DFT results

formula  symmetry  system  observed  method  remark  result
La6Hf2Sc  #71  -  -  PET-OMat-S (machine-learned potential)  -  incompressibility 33 GPa
InAl5N3As3  #8  Sb_As defect (site 2 of 3), 11.1% Sb doping  -  PBEsol  -  DOS within ~0.4 eV of EF 0.083 states/eV per atom
NaLiTe  Pnma  (010) surface, 9.1 Å film  -  HSE06  -  theoretical band-gap energy 2.8 eV
Sc2BiSe  C2/m  -  -  HSE06  -  theoretical band-gap energy 0.0 eV
Ti6Zn7  #166  -  -  PBEsol  -  magnetization M 0.2 μ_B/atom
Mg2Zn5Te7  #44  -  -  HSE06  -  theoretical largest energy gap near the Fermi level 2.431 eV; theoretical energy gap between occupied and unoccupied states 2.431 eV
(100) La4HfAs5 surface  #79  t_film = 9.4 Å  -  HSE06  -  WF 3.1 eV
ordered Mg0.5Cd0.5Se0.75Te0.25  #8  Cd_i⁰ defect, 32-atom cell, chemical potentials of the pure elements  -  LDA  doubtful: it includes the strain energy of another functional's geometry  E_form 1.9 eV
Fr2RbGaF6  #225  Al_Ga defect, 1 of 4 replaced  -  r2SCAN+D3(BJ)-ATM  -  substitution energy E_sub -3.6 eV
(010) IrAg2Zn8 surface  #71  t_film = 10.1 Å  -  HISS  -  theoretical band-gap energy 0.0 eV
Hf3C2Si  #194  V_Si⁰ defect, 36-atom supercell  -  BEEF-vdW  -  DOS within ~0.4 eV of EF 0.283 states/eV per atom
TlCdBr3  Pnma  (001) surface, 7.6 Å film  -  HSE06  -  electron affinity χ 2.8 eV
HfNb3O6  R-3  Ta substituting for Hf, 1 in 4  -  DD-RSH-CAM  -  theoretical largest energy gap near the Fermi level 1.268 eV; theoretical energy gap between occupied and unoccupied states 0.856 eV; total spin moment per cell 1 μB; max. atomic spin moment ms 0.071 μB
Sr3VN3  #63  -  -  r2SCAN  -  unit-cell parameter a 8.889 angstrom; b 10.87 angstrom; c-axis length 5.413 angstrom
Ag2Cu3In  #156  Zn_Ag defect (site 3 of 4), 1 of 16 replaced  -  r2SCAN  doubtful: it relaxed to a cell whose proportions differ from the given one's by over 8%  DOS within ~0.4 eV of EF 0.297 states/eV per atom
YPSe4  P-1  -  -  rVV10  -  Voigt–Reuss–Hill shear modulus 11.25 GPa; VRH Young's modulus 29.05 GPa; Voigt-Reuss-Hill Poisson ratio ν_VRH 0.291
ordered W0.5Mo0.5S0.5Se1.5  #10  two-dimensional crystal, 1 monolayer  -  HISS  -  theoretical smallest direct gap 2.107 eV; hole effective mass (harmonic mean over directions) 0.434 m_e
Ti3InN  #65  S_N defect, 1 of 6 replaced  -  r2SCAN+SOC  -  DOS within ~0.4 eV of EF 0.661 states/eV per atom
ordered Ga0.75Al0.25N  #42  In_Al defect, 1 of 4 replaced  Ga0.75Al0.25N (alloy): optical gap = 4.2 eV (film, nanostructure, 10 K, approximate absorption edge, waveguide layer in GaN quantum dot heterostructure, photoluminescence excitation)  HISS+SOC  -  theoretical largest energy gap near the Fermi level 4.157 eV; theoretical energy gap between occupied and unoccupied states 4.157 eV
TaRhNi4  F-43m  -  -  rMS-RPBEl  -  DOS within ~0.4 eV of EF 1.044 states/eV per atom
(010) InSb3Se6 surface  #11  t_film = 6.1 Å  -  r2SCAN  -  ionisation energy 4.8 eV
SnSbTe3  P21/m  sheet, 1 layer  -  LDA  -  DOS within ~0.2 eV of EF 0.480 states/eV per atom
LiSrAs  #62  -  -  PET-OMAD-S (machine-learned potential)  -  incompressibility 39 GPa
(10-10) In2AlN3 surface  #164  t_film = 13.6 Å  -  HSE06  -  theoretical band-gap energy 0.0 eV